Crystal; Case; Functional; Average nearest-neighbor outward relaxation at the defect site [Å]; Maximum displacement of a host atom from its unrelaxed position [Å]
orthorhombic perovskite TiBaO3; neutral V(Ti) defect, calculated in a cell of 30 atoms; GGA-PBEsol; 0.195; 0.304